Crystal	Symmetry	System	Method	Surface energy per unit area [J/m²]
PtBiSb	P213	(201) surface	GGA-PBEsol	0.8